Formula & Space group & Functional & Result \\
\hline
hexagonal Ti$_2$Mn$_3$Ge & P6$_3$/mmc & r²SCAN & fraction of incident solar radiation absorbed by a flat surface 42 %; visible light transmission (VLT) at 10 nm film thickness 21 %; plasmonic figure of merit −ε′/ε″ at 633 nm 0.01; 633 nm reflectivity 57 %; average interband ε$_2$ from 800 to 2500 nm 43.0; volume-normalized absorption cross-section of a small spherical particle in water, averaged over λ = 700–1350 nm 4.0 μm² per μm³ \\
orthorhombic Sc$_3$FeC$_4$ & Immm & r²SCAN & fraction of incident solar radiation absorbed by a flat surface 55 %; visible light transmission (VLT) at 10 nm film thickness 32 %; plasmonic figure of merit −ε′/ε″ at 633 nm 0.00; 633 nm reflectivity 46 %; average interband ε$_2$ from 800 to 2500 nm 20.0; volume-normalized absorption cross-section of a small spherical particle in water, averaged over λ = 700–1350 nm 5.5 μm² per μm³ \\
orthorhombic Ho$_3$Fe$_4$Ge$_4$ & Immm & r²SCAN & fraction of incident solar radiation absorbed by a flat surface 49 %; visible light transmission (VLT) at 200 nm film thickness 0.00 %; plasmonic figure of merit −ε′/ε″ at 555 nm 0.00; 555 nm reflectivity 50 % \\
hexagonal dicobalt germanide & - & r²SCAN & fraction of incident solar radiation absorbed by a flat surface 44 %; visible light transmission (VLT) at 10 nm film thickness 27.4 %; plasmonic figure of merit −ε′/ε″ at 555 nm 0.00; 555 nm reflectivity 50 % \\